First-principles data

DFT-r2SCAN predicts that tetragonal LiPd6Al in No. 123 has a crystallographic density Dx of 9.68 g/cm3, a decomposition energy (negative if stable) of 49 meV atom⁻¹, an atomization energy per atom of 4.14 eV per atom and a N(EF) of 0.96 per eV per atom. r2SCAN+rVV10 gives rhombohedral Y4BSe3 in No. 166 (remark: the magnetic order is undecided) a net spin moment of 0.06 Bohr magnetons per atom. rev-vdW-DF2 predicts that trigonal Y3CSe2 in No. 164 has a V/N of 21.1 Å³/atom. time-dependent r2SCAN predicts that double perovskite La2ZnIrO6 has a position of the main maximum of −Im(1/ε) in TD-DFT of 31.2 eV. r2SCAN+rVV10 predicts that orthorhombic Y3Mg2Zn9 in No. 71 has a net spin moment of 0.00 Bohr magnetons per atom. DFT-r2SCAN predicts that the (21-30) surface of hexagonal Y2Ge in No. 189 has an E_surf of 1.17 J m-2. DFT-r2SCAN gives the (0001) surface of hexagonal MnRu3 in No. 194 an E_surf of 2.41 J m-2. DFT-r2SCAN predicts that trigonal CaAu6Bi2 in No. 156 has a B0 of 101 GPa. DFT-r2SCAN predicts that orthorhombic Y2InSe in No. 63 has a B0 of 71 GPa. r2SCAN, from the optical spectrum gives cubic Nb6Ni16Si7 in No. 225 an intraband plasma energy ħω_p of 1.78 eV. fully quasi-harmonic phonons in HSE06 (with r2SCAN's k-mesh correction) predicts that monoclinic Ca2AgTaO6 in No. 11 has a full-QHA orientation-averaged linear expansion coefficient αL at 300 K with the HSE06 hybrid functional of 8.0 10⁻⁶/K. Boltzmann equation in r2SCAN+U gives MnFeO3 in Ibca (remark: without scattering by spins) a κL,max/κL,min at 300 K from the r²SCAN+U phonon BTE of 1.13, a lattice thermal conductivity along the least conductive direction at 300 K (BTE, r2SCAN+U) of 7.94 W m⁻¹ K⁻¹ and a κl,avg at T = 300 K from r²SCAN+U of 8.50 W m⁻¹ K⁻¹.